First-principles data

- diamond cubic Si (space group Fd-3m), Sn on Si's site next to interstitial Fe, charge +1, spin 3/2, about C2v symmetry, nucleus: Fe with 9 Si at 2.42 to 2.79 Å and 1 Sn at 2.76 Å, part of the defect and with the most spin: r2SCAN on HSE06 geometries (remark: transition-metal guests' couplings missed their lab check; the orbital term is left out, and may be large) isotropic ⁵⁷Fe hyperfine coupling constant A_iso -9.65 MHz, anisotropic ⁵⁷Fe hyperfine coupling constant b (A∥ = a + 2b) -1.84 MHz
- 4H-carborundum (space group P63mc, hexagonal), interstitial Fe (Fe_i), 4H polytype, charge +1, spin 3/2, about C3v symmetry, nucleus: Fe with 6 C at 2.08 to 2.37 Å and 6 Si at 2.15 to 2.48 Å, part of the defect and with the most spin: DD-PBE0 on HSE06 geometries (remark: transition-metal guests' couplings missed their lab check; the orbital term is left out, and may be large) isotropic ⁵⁷Fe hyperfine coupling constant A_iso -14.7 MHz, anisotropic ⁵⁷Fe hyperfine coupling constant b (A∥ = a + 2b) 3.31 MHz